Calculated properties

compound & space group & functional & E$_{f}$ [eV/atom] \\
\hline
AlClIBr & P1 & MACE-MPA-0+D3(BJ) (machine-learned potential) & -1.35 \\
Zr$_{4}$InC$_{2}$S & P$\bar{6}$m2 & LDA & -1.18 \\